Calculated properties

Calculations on the reaction Ru(dmpd)2 → C14H21Ru* + H* (by C-H scission; Ru(dmpd)2 = bis(2,4-dimethylpentadienyl)ruthenium) on clean Ru(0001) (1.01 nm² cell) with optB88-vdW//r2SCAN+rVV10 (remark: not checked against measurements) yield a reaction energy (from the separated reactants to the adsorbed products, with the surface annealed) of -3.37 eV.